The reaction Ge-O + NH3 → Ge-NH2 + H-O of one molecule with one Ge-O bond in amorphous GeO2 (at one 1.76 Å bond picked for a low product, with the attacked Ge bonded to 4 O, and the leaving O to 2 Ge at an angle of 142° to the bond) was studied in r²SCAN+rVV10 (remark: a learned potential made the glass), where its zero-point correction to the energy of the molecule beside the bond before it reacts (relative to the free gas and the empty glass) equals 0.14 eV, its zero-point correction to the transition-state energy (relative to the free gas and the empty glass) equals 0.08 eV and its zero-point correction to the reaction energy (from the free gas and the empty glass) equals 0.10 eV. The reaction Si-O + CH3OH → Si-OCH3 + H-O of one molecule with one Si-O bond in vitreous La₂Si₂O₇ (single typical site: bond length 1.66 Å, Si under attack with 4 O neighbors, departing O with 2 Si neighbors and a bond angle of 118°) was studied in r²SCAN+rVV10 (remark: a learned potential made the glass; other bonds change too), where its zero-point correction to the energy of the molecule beside the bond before it reacts (relative to the free gas and the empty glass) equals 0.15 eV, its zero-point correction to the transition-state energy (relative to the free gas and the empty glass) equals 0.04 eV and its zero-point correction to the reaction energy (from the free gas and the empty glass) equals 0.12 eV. Within r²SCAN+rVV10, the reaction Si-CH3 + CH3OH → Si-OCH3 + CH4 of one molecule with one Si-CH3 bond in hydrogenated amorphous silicon carbide (SiC:H) with 42% H (modelled as Si40C44H60) (at one 1.87 Å bond picked for a low transition state, with the attacked Si bonded to 1 H and 3 C, and the leaving C to 3 H and 1 Si at angles of 107°, 112° and 114° to the bond) (remark: the glass is a bond-switching model) is found to have a zero-point correction to the energy of the molecule beside the bond before it reacts (relative to the free gas and the empty glass) of 0.07 eV, a zero-point correction to the transition-state energy (relative to the free gas and the empty glass) of -0.07 eV and a zero-point correction to the reaction energy (from the free gas and the empty glass, with the by-product removed to the gas) of -0.02 eV. Within r²SCAN+rVV10, the reaction Si-N + HBr → Si-Br + H-N of one molecule with one Si-N bond in vitreous Si₄O₅N₂ (for one 1.62 Å Si–N bond chosen for its low-energy transition state, attacked Si coordinated by 4 N, leaving N by 2 Si, Si–N–Si angle 142°) (remark: a learned potential made the glass) is found to have a zero-point correction to the energy of the molecule beside the bond before it reacts (relative to the free gas and the empty glass) of 0.04 eV. Within r²SCAN+rVV10, the reaction Si-N + HCl → Si-Cl + H-N of one molecule with one Si-N bond in Si₅₂N₅₆H₁₆ supercell representing Si-rich amorphous SiN:H with 13 at% H (at one 1.73 Å bond picked as typical, with the attacked Si bonded to 1 H, 2 N and 1 Si, and the leaving N to 3 Si at angles of 108° and 127° to the bond) (remark: the glass is a bond-switching model) is found to have a zero-point correction to the energy of the molecule beside the bond before it reacts (relative to the free gas and the empty glass) of 0.06 eV. The reaction Si-H + HBr → Si-Br + H2 of one molecule with one Si-H bond in hydrogenated amorphous silicon carbon nitride (SiCN:H) with 21 at.% H (model composition Si₄₆N₃₂C₂₆H₂₈) (one bond (1.5 Å) selected as representative, nearest neighbors of the attacked Si: H 1.50 Å, C 1.82 Å, C 1.84 Å, C 1.88 Å, leaving H bonded to 1 Si) was studied in r²SCAN+rVV10 (remark: the glass is a bond-switching model; other bonds change too; this glass's gap and easiest reactions may be those of defects), where its zero-point correction to the energy of the molecule beside the bond before it reacts (relative to the free gas and the empty glass) equals 0.08 eV and its zero-point correction to the transition-state energy (relative to the free gas and the empty glass) equals 0.01 eV. Within r²SCAN+rVV10, the reaction Al-O + H2 → Al-H + H-O of one molecule with one Al-O bond in amorphous Zr2Al2O7 (at one 1.86 Å bond picked for a low transition state, with the attacked Al bonded to 5 O, and the leaving O to 2 Al and 2 Zr at angles of 90°, 132° and 140° to the bond) (remark: a learned potential made the glass) is found to have a zero-point correction to the energy of the molecule beside the bond before it reacts (relative to the free gas and the empty glass) of 0.23 eV. The reaction Zn-O + H2S → Zn-SH + H-O of one molecule with one Zn-O bond in amorphous InGaZnO4 (at one 1.92 Å bond picked as typical, with the attacked Zn bonded to 4 O, and the leaving O to 1 Ga, 1 Zn and 1 In at angles of 110° and 113° to the bond) was studied in r²SCAN+rVV10 (remark: a learned potential made the glass; other bonds change too), where its zero-point correction to the energy of the molecule beside the bond before it reacts (relative to the free gas and the empty glass) equals 0.16 eV, its zero-point correction to the transition-state energy (relative to the free gas and the empty glass) equals 0.08 eV and its zero-point correction to the reaction energy (from the free gas and the empty glass) equals 0.19 eV. Within r²SCAN+rVV10, the reaction Si-CH3 + CH3OH → Si-OCH3 + CH4 of one molecule with one Si-CH3 bond in porous organosilicate glass (SiCOH) with two methyl groups to three Si (modelled as Si27C18O45H54) (at one 1.84 Å bond picked as typical, with the attacked Si bonded to 3 O and 1 C, and the leaving C to 3 H and 1 Si at angles of 111°, 111° and 111° to the bond) (remark: the glass is a bond-switching model) is found to have a zero-point correction to the energy of the molecule beside the bond before it reacts (relative to the free gas and the empty glass) of 0.04 eV, a zero-point correction to the transition-state energy (relative to the free gas and the empty glass) of -0.07 eV and a zero-point correction to the reaction energy (from the free gas and the empty glass, with the by-product removed to the gas) of -0.01 eV. Within r²SCAN+rVV10, the reaction Mg-O + NH3 → Mg-NH2 + H-O of one molecule with one Mg-O bond in vitreous CaMgSi₂O₆ (at one 2.01 Å bond picked for a low transition state, with the attacked Mg bonded to 4 O, and the leaving O to 1 Si, 2 Mg and 1 Ca at angles of 87°, 113° and 126° to the bond) (remark: a learned potential made the glass; other bonds change too) is found to have a zero-point correction to the energy of the molecule beside the bond before it reacts (relative to the free gas and the empty glass) of 0.14 eV and a zero-point correction to the reaction energy (from the free gas and the empty glass) of 0.10 eV. Within r²SCAN+rVV10, the reaction Ta-N + NH3 → Ta-NH2 + H-N of one molecule with one Ta-N bond in amorphous Ta3N5 (at one 2.2 Å bond picked for a low transition state and for a low product, with the attacked Ta bonded to 6 N, and the leaving N to 3 Ta at angles of 94° and 172° to the bond) (remark: a learned potential made the glass; other bonds change too) is found to have a zero-point correction to the energy of the molecule beside the bond before it reacts (relative to the free gas and the empty glass) of 0.11 eV.